crystal & theory & result \\
\hline
ZrS2 on Mo0.5W0.5S2 & r²SCAN+rVV10 with HSE06 band edges & conduction band offset of ZrS2 with respect to Mo0.5W0.5S2 -0.940 eV \\
monolayer YOBr stacked on monolayer HfNI & r²SCAN+rVV10 with HSE06 band edges & conduction band offset of YOBr with respect to HfNI 1.71 eV \\
monolayer WSi2N4 stacked on monolayer WSe2 & r²SCAN+rVV10 with HSE06 band edges & conduction band offset of WSi2N4 with respect to WSe2 0.518 eV \\
ZnPS3 on phosphorene & r²SCAN+rVV10 with HSE06 band edges & conduction band offset of ZnPS3 with respect to phosphorene 0.499 eV \\
monolayer AlOCl stacked on monolayer CdPSe3 & r²SCAN+rVV10 with HSE06 band edges & conduction band offset of AlOCl with respect to CdPSe3 2.46 eV \\
HfS2 on ZrSeS & r²SCAN+rVV10 with HSE06 band edges & conduction band offset of HfS2 with respect to ZrSeS -0.00558 eV \\
monolayer MgBr2 stacked on monolayer ZrSeS & r²SCAN+rVV10 with HSE06 band edges & conduction band offset of MgBr2 with respect to ZrSeS 2.75 eV \\
monolayer MoxW1−xTe2 (x = 0.75) stacked on monolayer WSe2 & r²SCAN+rVV10 with HSE06 band edges & conduction band offset of Mo0.75W0.25Te2 with respect to WSe2 -0.192 eV \\
SnSe2 on MgAl2S4 & r²SCAN+rVV10 with HSE06 band edges & conduction band offset of SnSe2 with respect to MgAl2S4 -2.13 eV \\
monolayer WTeS stacked on monolayer PtSTe & r²SCAN+rVV10 with HSE06 band edges & conduction band offset of WTeS with respect to PtSTe -0.524 eV \\
monolayer SnS2 stacked on monolayer MoxW1−xSe2 (x = 0.5) & r²SCAN+rVV10 with HSE06 band edges & conduction band offset of SnS2 with respect to Mo0.5W0.5Se2 -1.21 eV \\
monolayer MoSeTe stacked on monolayer MoxW1−xS2 (x = 0.25) & r²SCAN+rVV10 with HSE06 band edges & conduction band offset of MoSeTe with respect to Mo0.25W0.75S2 0.466 eV \\
monolayer CdBr2 stacked on monolayer CdI2 & r²SCAN+rVV10 with HSE06 band edges & conduction band offset of CdBr2 with respect to CdI2 -0.0274 eV \\
InOCl on PdS2 & r²SCAN+rVV10 with HSE06 band edges & conduction band offset of InOCl with respect to PdS2 -0.489 eV \\
monolayer WSSe stacked on monolayer MoTeSe & r²SCAN+rVV10 with HSE06 band edges & conduction band offset of WSSe with respect to MoTeSe 0.828 eV \\
MgBr2 on ZrNCl & r²SCAN+rVV10 with HSE06 band edges & conduction band offset of MgBr2 with respect to ZrNCl 2.40 eV \\
GaSe on BiI3 & r²SCAN+rVV10 with HSE06 band edges & conduction band offset of GaSe with respect to BiI3 1.29 eV \\
monolayer WSSe stacked on monolayer MgPSe3 & r²SCAN+rVV10 with HSE06 band edges & conduction band offset of WSSe with respect to MgPSe3 0.236 eV \\
monolayer PtSeS stacked on monolayer WSSe & r²SCAN+rVV10 with HSE06 band edges & conduction band offset of PtSeS with respect to WSSe -1.19 eV \\
monolayer PbI2 stacked on monolayer PdS2 & r²SCAN+rVV10 with HSE06 band edges & conduction band offset of PbI2 with respect to PdS2 -0.280 eV \\
monolayer WTeS stacked on monolayer HfSe2 & r²SCAN+rVV10 with HSE06 band edges & conduction band offset of WTeS with respect to HfSe2 0.364 eV \\
monolayer WSi2N4 stacked on monolayer CdI2 & r²SCAN+rVV10 with HSE06 band edges & conduction band offset of WSi2N4 with respect to CdI2 0.579 eV \\
monolayer YOI stacked on monolayer HfNI & r²SCAN+rVV10 with HSE06 band edges & conduction band offset of YOI with respect to HfNI 1.44 eV \\
monolayer PtTeSe stacked on monolayer WTeSe & r²SCAN+rVV10 with HSE06 band edges & conduction band offset of PtTeSe with respect to WTeSe -0.539 eV \\
monolayer MoTeSe stacked on monolayer HfSe2 & r²SCAN+rVV10 with HSE06 band edges & conduction band offset of MoTeSe with respect to HfSe2 0.553 eV \\
PtSe2 on PdSe2 & r²SCAN+rVV10 with HSE06 band edges & conduction band offset of PtSe2 with respect to PdSe2 -0.364 eV \\
monolayer ScOBr stacked on monolayer PdS2 & r²SCAN+rVV10 with HSE06 band edges & conduction band offset of ScOBr with respect to PdS2 0.729 eV \\
monolayer PtS2 stacked on monolayer TiNBr & r²SCAN+rVV10 with HSE06 band edges & conduction band offset of PtS2 with respect to TiNBr 1.06 eV \\
monolayer MgPSe3 stacked on monolayer MoSeS & r²SCAN+rVV10 with HSE06 band edges & conduction band offset of MgPSe3 with respect to MoSeS 0.785 eV \\
monolayer YOI stacked on monolayer GeSe & r²SCAN+rVV10 with HSE06 band edges & conduction band offset of YOI with respect to GeSe 0.714 eV \\
monolayer PtSSe stacked on monolayer MoTeS & r²SCAN+rVV10 with HSE06 band edges & conduction band offset of PtSSe with respect to MoTeS 0.750 eV \\
monolayer PtSeS stacked on monolayer WS2 & r²SCAN+rVV10 with HSE06 band edges & conduction band offset of PtSeS with respect to WS2 -0.771 eV \\